Q: What does DFT (r2SCAN) give for Al2 Au1 Cu5 (Pbam)?
A: The permittivity at 633 nm (ε1) is -7.6 and the permittivity at 633 nm (ε2) is 4.9.

Task: estimate the DFT (r2SCAN) result for Au1 Cu2 Ni1 (Pmmm).
Answer: permittivity at 633 nm (ε1) -12 and permittivity at 633 nm (ε2) 19

Q: What does DFT (r2SCAN) give for Mo3 V1 Zr2 (R-3m)?
A: The permittivity at 633 nm (ε1) is -0.04 and the permittivity at 633 nm (ε2) is 40.

Q: What does DFT (r2SCAN) give for Ag2 Sc1 Y1 (Fm-3m)?
A: The permittivity at 633 nm (ε1) is -4.5 and the permittivity at 633 nm (ε2) is 7.1.

Task: estimate the DFT (r2SCAN) result for Ca2 Cu5 Ga5 (Pmmm).
Answer: permittivity at 633 nm (ε1) -6.1 and permittivity at 633 nm (ε2) 17

Task: estimate the DFT (r2SCAN) result for Gd2 Li1 Ru1 (Fm-3m).
Answer: permittivity at 633 nm (ε1) 0.87 and permittivity at 633 nm (ε2) 17

Task: estimate the DFT (r2SCAN) result for Ag4 Au1 Sc5 (P4/mmm).
Answer: permittivity at 633 nm (ε1) -2.2 and permittivity at 633 nm (ε2) 5.9

Q: What does DFT (r2SCAN) give for Ir4 La2 Sb3 Sc1 (P-4m2)?
A: The permittivity at 633 nm (ε1) is 10 and the permittivity at 633 nm (ε2) is 13.

Q: What does DFT (r2SCAN) give for SrPtIn4 (Cmcm)?
A: The permittivity at 633 nm (ε1) is -14 and the permittivity at 633 nm (ε2) is 22.

Q: What does r2SCAN+rVV10 give for Sb6 Sc5 Y1 (C2/m)?
A: The permittivity at 633 nm (ε1) is 7.9 and the permittivity at 633 nm (ε2) is 15.

Q: What does DFT (r2SCAN) give for MgZr2Ga (P4/mmm)?
A: The permittivity at 633 nm (ε1) is 0.54 and the permittivity at 633 nm (ε2) is 16.

Task: estimate the DFT (r2SCAN) result for Heusler Pd2TiSn.
Answer: permittivity at 633 nm (ε1) 12 and permittivity at 633 nm (ε2) 15

Q: What does DFT (r2SCAN) give for Ga8 La3 (Immm)?
A: The permittivity at 633 nm (ε1) is 0.64 and the permittivity at 633 nm (ε2) is 25.

Task: estimate the DFT (r2SCAN) result for Ga3 Ti1 (Pm-3m).
Answer: permittivity at 633 nm (ε1) 4.0 and permittivity at 633 nm (ε2) 17

Q: What does DFT (r2SCAN) give for Fe3 Si1 (I4/mmm)?
A: The permittivity at 633 nm (ε1) is -10 and the permittivity at 633 nm (ε2) is 27.

Q: What does DFT (r2SCAN) give for Cu2 Ga4 Sc3 (C2/m)?
A: The permittivity at 633 nm (ε1) is -2.4 and the permittivity at 633 nm (ε2) is 16.

Q: What does DFT (r2SCAN) give for Ca2Rh3Ir2B4 (Fmmm)?
A: The permittivity at 633 nm (ε1) is -0.50 and the permittivity at 633 nm (ε2) is 16.

Q: What does DFT (r2SCAN) give for Cu1 Nd1 Si1 (P63/mmc)?
A: The permittivity at 633 nm (ε1) is -1.9 and the permittivity at 633 nm (ε2) is 9.3.

Q: What does DFT (r2SCAN) give for Ga1 Ir1 La1 N1 (P4/nmm)?
A: The permittivity at 633 nm (ε1) is 7.3 and the permittivity at 633 nm (ε2) is 4.7.

Task: estimate the DFT (r2SCAN) result for As1 Sb1 Ti1 Zr1 (P-6m2).
Answer: permittivity at 633 nm (ε1) 5.0 and permittivity at 633 nm (ε2) 19

Task: estimate the DFT (r2SCAN) result for Ga1 Sn3 Y4 (Pmm2).
Answer: permittivity at 633 nm (ε1) 8.4 and permittivity at 633 nm (ε2) 13

Q: What does r2SCAN+rVV10 give for Bi2 Ca1 (I41/amd)?
A: The permittivity at 633 nm (ε1) is -7.6 and the permittivity at 633 nm (ε2) is 22.

Q: What does r2SCAN+rVV10 give for Bi2Sb2Te3 (R-3m)?
A: The permittivity at 633 nm (ε1) is -18 and the permittivity at 633 nm (ε2) is 47.

Task: estimate the DFT (r2SCAN) result for LaRhIn2 (Cmcm).
Answer: permittivity at 633 nm (ε1) 7.3 and permittivity at 633 nm (ε2) 22

Q: What does DFT (r2SCAN) give for Ge12 Pt4 Th1 (Im-3)?
A: The permittivity at 633 nm (ε1) is 6.0 and the permittivity at 633 nm (ε2) is 24.

Q: What does DFT (r2SCAN) give for BaZn3Al3 (P21/m)?
A: The permittivity at 633 nm (ε1) is -9.3 and the permittivity at 633 nm (ε2) is 29.

Q: What does DFT (r2SCAN) give for Ba2 S6 Sc1 Ti1 (R-3m)?
A: The permittivity at 633 nm (ε1) is 4.9 and the permittivity at 633 nm (ε2) is 7.3.

Q: What does DFT (r2SCAN) give for BaPt2Ge2 (C2/m)?
A: The permittivity at 633 nm (ε1) is 4.7 and the permittivity at 633 nm (ε2) is 19.

Q: What does DFT (r2SCAN) give for CaPtAl2 (R3m)?
A: The permittivity at 633 nm (ε1) is -5.4 and the permittivity at 633 nm (ε2) is 12.

Q: What does r2SCAN+rVV10 give for Bi2 La1 Zn1 (I4/mmm)?
A: The permittivity at 633 nm (ε1) is 5.3 and the permittivity at 633 nm (ε2) is 24.

Q: What does DFT (r2SCAN) give for Nb6Zn7 (R-3m)?
A: The permittivity at 633 nm (ε1) is -0.22 and the permittivity at 633 nm (ε2) is 26.

Task: estimate the DFT (r2SCAN) result for Sr3Ni4Zn4 (I-43m).
Answer: permittivity at 633 nm (ε1) -6.0 and permittivity at 633 nm (ε2) 11